Simulation summary

With r2SCAN meta-GGA, we obtain for an interstitial titanium atom in 4H-carborundum (4H polytype, charge +4, atom: Si with 4 C at 1.77 to 2.10 Å and 1 Ti at 2.34 Å, 2.3 Å from the defect) a Bader charge of Si (ground state) of 2.62 e and a change in the Bader charge of Si (from the perfect crystal) of -0.11 e.